We ran HSE06 hybrid DFT on copper zirconium sulfide (Cu4ZrS4) (I-42m, no. 121) and found that its calculated least direct gap is 2.93 eV and its calculated band gap with spin-orbit coupling is 2.75 eV. When intermetallic Mg3CoRh2Sn3 (P-62m, no. 189) is calculated with r2SCAN meta-GGA, the interband ε2 (3 eV) is 13 and the interband ε2 (5 eV) is 8.5. We ran HSE06 hybrid DFT on intermetallic Ni8Pd (I4/mmm, no. 139) and found that its calculated band gap is 0.00 eV. We ran r2SCAN meta-GGA on intermetallic BaCuIn (Pnma, no. 62) and found that its nearest neighbours (Cu–In) is 2.68 Å and its nearest neighbours (Ba–Cu) is 3.17 Å.